Simulation summary

Compound, Symmetry, System, Method, Remark, Result
Y6Mg6N4Se7Br2F2, C2/m, -, DFT (r2SCAN), -, magnetic moment 0.0 μB per atom
Li2CdAl4Te8, No. 5, start: r²SCAN, GW (G0W0 from r2SCAN), -, calculated bandgap energy 2.9 eV
Ti3Os5Ge2, No. 127, -, DFT (r2SCAN), -, modulus of rigidity (G) 98 GPa; elastic modulus 259 GPa
CaMg14CoO16, Pmmm, (001) surface, r2SCAN+U, with the H2O split, energy of adsorption of H2O at a metal or metalloid ion site -0.75 eV; relative energy of adsorption ΔEad(H2O) − ΔEad(NH3) at a surface metal or metalloid ion -0.17 eV
CuMg3AlTe5, No. 156, -, r2SCAN+rVV10, -, modulus of rigidity (G) 23 GPa; elastic modulus 61 GPa
half-Heusler LiGaSn(210) slab, -, -, DFT (r2SCAN), -, surface energy γ 0.8 J/m²
Ti2Mo2Rh2C2N, No. 186, treated as non-magnetic, DFT (r2SCAN), -, volume 12 Å³/atom
YVRu2, No. 225, -, DFT (r2SCAN), -, calculated bandgap energy 0.0 eV
TaWTcC2N, No. 38, -, DFT (r2SCAN), -, volume 10 Å³/atom
Zr3Pb2C2, No. 166, -, r2SCAN+rVV10, -, calculated density 9.21 g/cm^3; E_hull (compound itself excluded from the hull) 79 meV per atom; cohesive energy per atom 6.37 eV atom⁻¹; DOS at EF 0.31 per eV per atom
TaWMoAl, Pmmm, (211) surface, DFT (r2SCAN), -, surface energy γ 2.8 J/m²
La2BiO2, No. 14, -, HSE06 with spin-orbit coupling, -, "ΔEg (smallest vertical gap minus band gap, HSE06 with SOC) 0.27 eV; Eg(HSE06) − Eg(HSE06+SOC) 0.12 eV"